First-principles data

At the r2SCAN meta-GGA level, Cu$_4$Ge in I4/m (wavelength: 633, thickness: 10) shows a b* of 3, a CIELAB chroma C*$_{ab}$ of 4, an α$_{sol}$ (flat surface) of 26 %, a T$_{vis}$ (daylight, 10 nm thick film) of 30 %, a spectral bandwidth of optical hyperbolicity of 0.00 eV and a reflectance difference between polarizations at 633 nm of 3 points.
At the r2SCAN meta-GGA level, ZrMoN in P4/nmm (wavelength: 633, thickness: 10) shows a b* of -7, a CIELAB chroma C*$_{ab}$ of 7, an α$_{sol}$ (flat surface) of 48 %, a T$_{vis}$ (daylight, 10 nm thick film) of 32 %, a spectral bandwidth of optical hyperbolicity of 0.00 eV and a reflectance difference between polarizations at 633 nm of 6 points.